V₂ZrCo₃ (space group P4/mmm) | DFT-PBEsol | magnetic moment: 0.2 Bohr magnetons per atom
BiO₂ (space group C2/c), (100) in-plane biaxial strain of +3%, no out-of-plane cell relaxation | hybrid DFT (HSE06) | calculated VBM–CBM gap: 2.2 eV [experiment: unstrained BiO2 (monoclinic, C2/c): optical gap = 2.0 eV (powder, UV-Vis diffuse reflectance)]
Pt₂Ni₃ (space group I4/mmm), constrained to the Pt₂Ag₃ lattice | DFT-PBEsol | calculated VBM–CBM gap: 0.0 eV
C7H7ClO4 (space group P-1) | M06-SX | calculated VBM–CBM gap: 4.0 eV